First-principles data

grain-boundary Si in fcc Cu, S11 (332)[1-10] symmetric tilt boundary, solute swapped for a Cu atom 2.4 Å from the plane of the boundary, one per 1.20 nm² of boundary area by r²SCAN (remark: this method missed its lab check) => energy change on moving the solute from a substitutional site in bulk Cu to the segregation site -0.15 eV